detailed balance with unit sticking on r2SCAN+rVV10//rev-vdW-DF2 gives atomic Cl adsorbed on Al-terminated D023-ZrAl3(110) (remark: the same calculation in rev-vdW-DF2 missed its lab check on binding energies) a log10 of the desorption rate constant in s⁻¹ (200 °C) of -29.8, a log10 of the desorption rate constant in s⁻¹ (300 °C) of -22.1 and a log10 of the desorption rate constant in s⁻¹ (400 °C) of -16.7.